Simulation summary

Task: estimate the r2SCAN+rVV10 result for rutile TiO2 with 4 interstitial H and 1 Ti vacancy in 16 formula units (minimum-energy configuration among those examined, symmetry P1, at zero applied stress) (remark: not checked against measurements; the rutile cell can't hold a distortion that may lower it).
Answer: average bond length at the Ti sites 1.950 Å, shortest bond distance involving titanium 1.777 Å, effective coordination number of Ti 5.8, greatest distance of any Ti atom from its ideal site 0.17 Å, greatest distance of any O atom from its ideal site 0.15 Å and average bond length at the H sites 0.981 Å

Q: What does r2SCAN+rVV10 give for Er/F co-substituted anatase TiO₂ with 1 Er on the Ti sublattice and 1 F on the O sublattice per 16 f.u. (lowest-energy configuration found, zero stress, space group Pm) (remark: not checked against measurements)?
A: The average bond length at the Ti sites is 1.942 Å, the effective coordination number of Ti is 5.8, the average bond length at the Er sites is 2.172 Å and the effective coordination number of Er is 5.8.